Simulation summary

We ran DFT (r2SCAN) on an antimony-on-cadmium substitution in a sheet of CdCl₂ (8.33% Sb substitution) and found that its ionization potential is 4.9 eV.
We ran DFT (PBE) on the ordered InP₀.₅Sb₀.₅ (112̄0) surface (R3m) (film 6.7 angstroms in thickness) and found that its ionization potential is 4.9 eV.
We ran DFT (PBE) on the HfSiC₂ (101̄0) surface (P6₃mc) (film 5.8 angstroms in thickness) and found that its ionization potential is 4.7 eV.
When an atomically thin sheet of Al₃BN₄ is calculated with DFT (PBEsol), the ionization potential is 5.4 eV.
We ran DFT (r2SCAN) on the ordered Cd₀.₅Zn₀.₅Se (112̄0) surface (P3m1) (film 8.2 angstroms in thickness) and found that its ionization potential is 6.1 eV.
When an atomically thin sheet of ordered Sn₀.₅Ge₀.₅Se₀.₅Te₀.₅ (Pmc2₁) (3 layers thick) is calculated with rev-vdW-DF2 (remark: doubtful), the ionization potential is 4.4 eV.
When an atomically thin sheet of ordered InSe₀.₅S₀.₅ (Pm) (1L) is calculated with r2SCAN+D3(BJ), the ionization potential is 6.4 eV.
We ran AM05 on the (100) surface of SnSi3 (C2/m) (9.9 Å film, hydrogen-capped) and found that its ionization potential is 4.6 eV.
We ran DFT (PBE) on a sheet of WMoSe4 (Pmma) (3 layers) and found that its ionization potential is 4.9 eV.
When the (11-20) surface of GaInAsSb (R3m) (4.3 Å film) is calculated with DFT (PBE), the ionization potential is 4.9 eV.
We ran DFT (r2SCAN) on the AgAsO₂ (001) surface (C2) (film 12.6 angstroms in thickness) and found that its ionization potential is 5.2 eV.
We ran r2SCAN+D3(BJ) on the antifluorite Li₂Te (311) surface (film 11.8 angstroms in thickness) and found that its ionization potential is 4.8 eV.
When the wurtzite AlN (101̄0) surface (film 13.6 angstroms in thickness) is calculated with DFT (PBE), the ionization potential is 5.6 eV. In the lab, AlN (P63mc) shows an ionisation energy of 9.5 eV (air-exposed epitaxial film, unchanged after sputter and anneal, synchrotron ARUPS).
We ran HSE03 on an atomically thin sheet of SnBiSbTe₄ (R3m) (1L) (remark: doubtful) and found that its ionization potential is 5.2 eV.
When the α-Ge (111) surface (16.3 Å thick hydrogen-passivated film) is calculated with DFT (LDA), the ionization potential is 4.5 eV.
We ran DFT (LDA) on the Ge₅Si (100) surface (Imm2) (8.1 Å thick hydrogen-passivated film) and found that its ionization potential is 4.1 eV.